Computed values

monoclinic zirconium hafnium oxide ZrHfO4 (P2_1, #4) was studied in DFT (r2SCAN), where its electron effective mass equals 1.45 m0.
Within DFT (LDA), orthorhombic indium niobium oxide InNbO4 (Cmmm, #65) (+2% biaxial strain in the (001) plane) is found to have an electron effective mass of 0.56 m0.
Within PBE+D3(BJ), defect chalcopyrite HgGa2Se4 (I-4, #82) (-1% biaxial strain in the (110) plane) is found to have an electron effective mass of 0.11 m0.
Within DFT (PBEsol), tetragonal strontium scandium tantalum oxide Sr2ScTaO6 (P4/mmm, #123) (remark: doubtful) is found to have an electron effective mass of 0.43 m0.
Within DFT (PBEsol), KLaTiO4 (P4/nmm) (-0.8% biaxial strain in the (001) plane) is found to have an electron effective mass of 0.80 m0.
Within DFT (r2SCAN), orthorhombic ZnSiN2 (+0.5% uniaxial strain along [100]) is found to have an electron effective mass of 0.34 m0.
Experiment gives SiO2 (amorphous) an electron mass of 0.5 m_e (film, tunnelling effective mass, thermally grown thin oxide, Fowler-Nordheim tunnelling). monoclinic SiO2 (C2, #5) (-1.5% biaxial strain in the (001) plane) was studied in DFT (PBE), where its electron effective mass equals 0.58 m0.
Within DFT (PBEsol), orthorhombic potassium aluminum titanium oxide KAlTi2O6 (Amm2, #38) (on the lattice of KAlZr2O6) is found to have an electron effective mass of 2.06 m0.
Within optB88-vdW, trigonal lutetium yttrium aluminum oxide LuYAl2O6 (P-3m1, #164) is found to have an electron effective mass of 0.39 m0.
Within DFT (PBE), thortveitite-type In2Ge2O7 (-1.6% uniaxial strain along [100]) is found to have an electron effective mass of 0.23 m0.
wurtzite BN (+0.75% biaxial strain in the (0001) plane) was studied in DFT (PBE), where its electron effective mass equals 0.42 m0.
Within DFT (LDA), Ga2Al5As5Sb2 (R3m) is found to have an electron effective mass of 0.35 m0.
Within PBEsol+D3(BJ)-ATM, CaMg2Sb2 (P-3m1) is found to have an electron effective mass of 0.30 m0.
orthorhombic Cd3ZnS2Se2 (Cmm2, #35) was studied in PBEsol+SOC, where its electron effective mass equals 0.09 m0.
Within DFT (PBE), trigonal MgZnPI (P3m1, #156) (at 8 GPa) is found to have an electron effective mass of 0.20 m0.
Within DFT (PBE), alpha-quartz BeF2 is found to have an electron effective mass of 0.66 m0.